DFT results

According to SevenNet-l3i5 (machine-learned potential), RbK2NbO4 (I-42m) (remark: without LO-TO splitting) has a top optical phonon of 785 cm-1.
At the r2SCAN meta-GGA level, BaPd2Ge (P63/mmc) shows a density of states within about 0.2 eV of the Fermi level of 0.600 states/eV per atom.
At the HSE12s level, the point defect V_Mg⁰ (site 2 of 3) in tetragonal Mg5Zn (P4/mmm, #123) (supercell of 54 atoms) shows a density of states within about 0.4 eV of the Fermi level of 0.372 states/eV per atom.
According to r2SCAN meta-GGA, the (110) surface plane of tetragonal Nb2MnPd (P4/mmm, #123) (film thickness 4.1 Å) has a calculated band gap of 0.00 eV.